Calculated properties

When rhombohedral Ag1 Au3 Zn4 (space group No. 166) is calculated with BLYP (remark: doubtful: it includes the strain energy of another functional's geometry), the energy of formation is -0.07 eV/atom.

When B3 beryllium selenide is calculated with r²SCAN, the bulk modulus is 80 GPa. Experimentally, BeSe (F-43m) has a bulk modulus of 92.2 GPa.

When rhombohedral Cd1 Pb4 S1 Te4 (space group No. 160) (under +3.6% shear between [11-20] and [1-100]) is calculated with HSE06 (remark: without LO-TO splitting), the top optical phonon is 196 cm-1.

We ran r²SCAN on orthorhombic Ge1 Ru4 Si3 Sr2 (space group No. 38) (under an applied pressure of 10 GPa) and found that its lattice constant a is 5.923 Å, its lattice constant b is 5.920 Å, its lattice constant c is 9.636 Å, its density is 7.239 g/cm³, its mean distance to the nearest neighbour is 2.513 Å and its shortest distance from Ru to its first shell of neighbours is 2.333 Å.

When rhombohedral Ba1 Cl3 I1 Sr1 (space group No. 160) is calculated with LDA, the mean electronic relative permittivity is 3.159, the long-wavelength refractive index (mean over directions) is 1.777 and the birefringence (extraordinary less ordinary index) is -0.010.

We ran DD-RSH-CAM on trigonal Sc2O2S (scandium oxysulfide) (space group No. 164) and found that its computed smallest direct gap is 4.454 eV.

When cubic Ca3 Ga1 O1 (space group No. 221) (+0.8% equibiaxial strain in (001)) is calculated with MACE-MPA-0 (machine-learned potential), the lowest optical phonon at the zone centre (negative if imaginary) is 90.97 cm⁻¹.

We ran MS2 on tetragonal In1 Ta3 (space group No. 123) (+2.4% equibiaxial strain in (100)) and found that its density of states within about 0.2 eV of the Fermi level is 0.562 states/eV per atom, its mean Fermi velocity is 3.607 10⁵ m/s, its energy relative to the unstrained cell is 14.88 meV/atom and its mean in-plane stress, positive in tension is 5.237 GPa.

We ran PET-OMat-S (machine-learned potential) on Sr4PbTe5 (space group I4/mmm) and found that its elastic constant C44 is 13.28 GPa, its Poisson's ratio (Hill average) is 0.255, its longitudinal speed of sound in a polycrystal is 3.370 km/s, its transverse speed of sound in a polycrystal is 1.934 km/s and its elastic Debye temperature is 191.0 K.

We ran rVV10 on tetragonal As1 Si1 Te2 Zr2 (space group No. 115) and found that its density of states within about 0.2 eV of the Fermi level is 0.271 states/eV per atom.

We ran optB88-vdW on trigonal Ga1 Mg6 Pd2 (space group No. 164) (remark: doubtful: it includes the strain energy of another functional's geometry) and found that its energy of formation is -0.38 eV/atom.

When tetragonal As2 Cs1 Mg4 P1 (space group No. 123) (+2% equibiaxial strain in (100), other strain components zero) is calculated with r²SCAN, the computed band gap is 1.76 eV.

We ran PET-OMat-S (machine-learned potential) on tetragonal Ag3 Bi1 Te4 (space group No. 139) and found that its energy of formation is -0.03 eV/atom.

We ran r²SCAN on tetragonal Ag1 Eu1 F1 Te1 (space group No. 129) (fixed EuAgSeF cell) and found that its net moment is 1.75 μB/atom.

When orthorhombic Ag1 Al3 Pd3 (space group No. 44) is calculated with PET-OMAD-S (machine-learned potential), the transverse speed of sound in a polycrystal is 2.104 km/s and the elastic Debye temperature is 287.4 K.

When rutile iridium oxide (uniaxial [100] strain of +2%) is calculated with PET-OMAD-S (machine-learned potential), the lowest optical phonon at the zone centre (negative if imaginary) is 150.7 cm⁻¹.